Simulation summary

PtCu6 (space group R-3m); r²SCAN; magnetic moment 0.0 μB/atom
AgPbZrVO6 (space group R3m); r²SCAN; magnetic moment 0.0 μB/atom
GeNb2Te4 (space group P2_1/c, monoclinic); r2SCAN+rVV10; magnetic moment 0.0 μB/atom
PbCs2Si (space group I4_1/a, tetragonal); HSE06; magnetic moment 0.0 μB/atom